First-principles data

crystal & case & method & remark & result \\
\hline
splitting of Mo(C$_{6}$H$_{6}$)(CO)* into Mo(CO)* and C$_{6}$H$_{6}$* on the (110) face of molybdenum with preadsorbed oxygen at 8.0 × 10¹⁴ cm⁻² & 1.12 nm² cell & RPBE//rev-vdW-DF2 & the layer rearranges into a higher form than its reference, and a lower one may exist; the barrier may be too high, as the path starts above the reactants' lowest state; only an estimate, as no saddle converged & intrinsic activation energy of the surface step, from the adsorbed reactant 2.39 eV; E$_{a}$,rev (from separately adsorbed products) 1.19 eV \\
CH$_{3}$CH(CH$_{3}$)NC(CH$_{3}$)NC(CH)CH$_{3}$(a) → CH$_{3}$CH(CH$_{3}$)NC(CH$_{3}$)N(a) + CH$_{3}$CCH(a), CoSi(100), Co/Si termination & - & optB88-vdW//rev-vdW-DF2 & the same calculation in rev-vdW-DF2 missed its lab check & intrinsic activation energy of the surface step, from the adsorbed reactant 0.47 eV \\
the reaction Al(N(CH3)2)Cl2* → Al(N(CH3)2)Cl* + Cl* on Al-terminated RuAl(100) & - & r2SCAN+rVV10//rev-vdW-DF2 & the same calculation in rev-vdW-DF2 missed its lab check & intrinsic activation energy of the surface step, from the adsorbed reactant 0.71 eV; transition-state level on the energy profile, with the gas-phase reactant as zero -2.35 eV \\
the reaction Rh(C2H4)2(Cp)* → Rh(cyclo[CCHCHCHCH])(C2H4)2* + H* on Rh(111) precovered with 5.1 O per nm² & 1.57 nm² cell & r2SCAN+rVV10//rev-vdW-DF2 & the same calculation in rev-vdW-DF2 missed its lab check on clean surfaces' barriers; the slab's lower magnetic state isn't used & intrinsic activation energy of the surface step, from the adsorbed reactant 0.45 eV; ΔΔE_TS (covered − clean, each vs. gas phase) 0.02 eV \\
the reaction CHNH* → CNH* + H* on Al/Ni-terminated NiAl(110) & - & optB88-vdW//rev-vdW-DF2 & the same calculation in rev-vdW-DF2 missed its lab check & intrinsic activation energy of the surface step, from the adsorbed reactant 1.03 eV \\
the reaction CH2OH* → CH2* + OH* on Al/Ir-terminated IrAl(110) & - & r2SCAN+rVV10//rev-vdW-DF2 & the same calculation in rev-vdW-DF2 missed its lab check & intrinsic activation energy of the surface step, from the adsorbed reactant 0.45 eV \\
reaction cyclo[CH(Si)CHCHCHCH]* → (Cp)* + Si* on Ru/Si-terminated CsCl-type RuSi(110) & - & r2SCAN+rVV10//rev-vdW-DF2 & the same calculation in rev-vdW-DF2 missed its lab check & intrinsic activation energy of the surface step, from the adsorbed reactant 0.57 eV \\
the reaction Ti(C2H5)Cl3* → TiCl3* + C2H5* on Al-terminated γ-TiAl(110) & - & optB88-vdW//rev-vdW-DF2 & the same calculation in rev-vdW-DF2 missed its lab check & intrinsic activation energy of the surface step, from the adsorbed reactant 0.69 eV \\
C$_{2}$H$_{4}$* → 2 CH$_{2}$* on Ru(10-15) & - & optB88-vdW//rev-vdW-DF2 & the same calculation in rev-vdW-DF2 missed its lab check & intrinsic activation energy of the surface step, from the adsorbed reactant 1.08 eV; transition-state level on the energy profile, with the gas-phase reactant as zero -0.62 eV \\
CH$_{3}$CH(CH$_{3}$)O(a) → CH$_{3}$C(CH$_{3}$)O(a) + H(a) on the Cu(111) facet & - & optB88-vdW//rev-vdW-DF2 & the same calculation in rev-vdW-DF2 missed its lab check & intrinsic activation energy of the surface step, from the adsorbed reactant 1.18 eV \\
Pt(PF$_{3}$)* → Pt* + PF$_{3}$* on the Si-terminated PtSi(011) surface (b < a < c) & - & optB88-vdW//rev-vdW-DF2 & the same calculation in rev-vdW-DF2 missed its lab check & intrinsic activation energy of the surface step, from the adsorbed reactant 1.48 eV \\
the reaction SiI2CH3* → SiICH3* + I* on Si-terminated hexagonal MoSi2(10-11) & - & optB88-vdW//rev-vdW-DF2 & the same calculation in rev-vdW-DF2 missed its lab check; the surface itself rearranges & intrinsic activation energy of the surface step, from the adsorbed reactant 0.16 eV \\
reaction Co(tmeda)* → Co* + tmeda* on Co(0001) & tmeda: tetramethylethylenediamine & RPBE//rev-vdW-DF2 & - & intrinsic activation energy of the surface step, from the adsorbed reactant 1.62 eV \\
NHNH(a) → NHN(a) + H(a) on the Ir(111) facet & - & RPBE//rev-vdW-DF2 & - & intrinsic activation energy of the surface step, from the adsorbed reactant 0.89 eV; transition-state level on the energy profile, with the gas-phase reactant as zero -0.39 eV \\
loss of one Cl atom from adsorbed SiClCH₂CHCH₂ to the surface, forming SiCH₂CHCH₂* and Cl*, on Si-terminated CoSi₂(111) & - & r2SCAN+rVV10//rev-vdW-DF2 & the same calculation in rev-vdW-DF2 missed its lab check; the saddle has no imaginary mode on a rigid slab & intrinsic activation energy of the surface step, from the adsorbed reactant 1.11 eV \\
the reaction CH2NH2* → CH2* + NH2* on Al-terminated Al3Ti(110) & - & RPBE//rev-vdW-DF2 & - & intrinsic activation energy of the surface step, from the adsorbed reactant 1.46 eV \\